DFT results

## orthorhombic TiTaIrNi₅ (Pmm2)
mBEEF results
remark: doubtful: the average over energy may be far from the value at the Fermi level itself, and can even change the other way
density of electronic states g(E) within roughly 0.2 eV on either side of the Fermi level: 0.345 states/eV per atom

## Ag3TaS3Te (R3m)
DFT-PBEsol results
elastic Debye temperature θ_D: 173.2 K

## monoclinic PbS₃ (P2₁/m), at 6 GPa
r2SCAN+rVV10 results
longest center-to-vertex distance in the S coordination polyhedron: 2.855 angstrom
volume strain ε_V: -16.37 %

## Ga3BP4 (I-42m), at 3 GPa
DFT-PBEsol results
direction-averaged hole mass m_h (harmonic mean): 0.255 m_0

## tetragonal Ti₃Rh₄Ni (P4/mmm)
PET-OMat-S (machine-learned potential) results
V/N: 14.3 Å³/atom

## tetragonal CrMoN₂ (P4/mmm)
DFT-PBEsol results
magnetization M: 0.46 μ_B/atom

## rhombohedral CaFeSb₂O₆ (R3)
PET-OMat-S (machine-learned potential) results
V/N: 14.0 Å³/atom

## tetragonal Pt₄PdNi₅ (P4/mmm)
DFT-PBEsol results
density of electronic states g(E) within roughly 0.2 eV on either side of the Fermi level: 1.543 states/eV per atom
spin polarization P close to the Fermi level: -50.58 %
maximum local spin moment: 0.736 μB
magnetocrystalline anisotropy K per atom (K > 0 for an easy axis): 0.569 meV atom⁻¹
K_MCA (> 0 for an easy axis): 7.136 MJ/m³
orbital contribution to the magnetic moment of the most magnetic element: 0.029 μB